Simulation summary

compound & system & functional & remark & log10 of an upper bound on the high-pressure rate constant in s⁻¹ at 200 °C & log10 of an upper bound on the high-pressure rate constant in s⁻¹ at 300 °C & log10 of an upper bound on the high-pressure rate constant in s⁻¹ at 400 °C \\
\hline
the gas-phase reaction ZnMePh → ZnMe + Ph & - & a collision-limit estimate on r²SCAN-D4//PBE0-D3(BJ) & not checked against measurements & -16.7 & -10.5 & -6.1 \\
gas-phase reaction Ir(MeCp)(cod) → Ir(cod) + MeCp & cod: 1,5-cyclooctadiene & a collision-limit estimate on r²SCAN-D4//PBE0-D3(BJ) & not checked against measurements & -27.9 & -19.3 & -13.3 \\